First-principles data

Calculations on AlMgO4Sc (R3m) with r2SCAN (remark: signs depend on the cell's orientation) yield a piezoelectric strain coefficient (d15) of 3.1 pC/N, a piezoelectric strain coefficient (d22) of 2.1 pC/N, a piezoelectric strain coefficient (d31) of 1.9 pC/N and a piezoelectric strain coefficient (d33) of -4.4 pC/N.

Calculations on Sr6Mn5O15 (R32) with r2SCAN+U and HSE06 (remark: signs depend on the cell's orientation) yield a piezoelectric strain coefficient (d11) of -1.6 pC/N and a piezoelectric strain coefficient (d14) of -1.9 pC/N.

Calculations on low-cristobalite AlO4P with r2SCAN (remark: signs depend on the cell's orientation) yield a piezoelectric strain coefficient (d14) of -5.1 pC/N, a piezoelectric strain coefficient (d25) of -4.7 pC/N and a piezoelectric strain coefficient (d36) of -5.4 pC/N.

Calculations on LaMo2O8Sr (I-4) with r2SCAN+U and HSE06 (remark: signs depend on the cell's orientation) yield a piezoelectric strain coefficient (d14) of -6.5 pC/N, a piezoelectric strain coefficient (d15) of -1.2 pC/N, a piezoelectric strain coefficient (d31) of -5.4 pC/N and a piezoelectric strain coefficient (d36) of 10.6 pC/N.

Calculations on AgMg2WO6 (P1) with r2SCAN and HSE06 (remark: signs depend on the cell's orientation) yield a piezoelectric strain coefficient (d11) of -2.6 pC/N, a piezoelectric strain coefficient (d12) of 5.4 pC/N, a piezoelectric strain coefficient (d13) of 1.1 pC/N, a piezoelectric strain coefficient (d14) of -22.4 pC/N, a piezoelectric strain coefficient (d15) of -2.1 pC/N and a piezoelectric strain coefficient (d16) of 5.6 pC/N.

Calculations on AlGeLi (F-43m) with r2SCAN (remark: signs depend on the cell's orientation) yield a piezoelectric strain coefficient (d14) of 8.2 pC/N.

With r2SCAN+rVV10 and r2SCAN, we obtain for CuPt-ordered In2AsP (R3m) (remark: signs depend on the cell's orientation) a piezoelectric strain coefficient (d15) of 0.4 pC/N, a piezoelectric strain coefficient (d22) of 0.2 pC/N, a piezoelectric strain coefficient (d31) of 0.2 pC/N and a piezoelectric strain coefficient (d33) of -0.2 pC/N.

Calculations on Gd11Y5O24 (C2) with r2SCAN and HSE06 (remark: signs depend on the cell's orientation) yield a piezoelectric strain coefficient (d34) of 0.1 pC/N and a piezoelectric strain coefficient (d36) of 0.0 pC/N.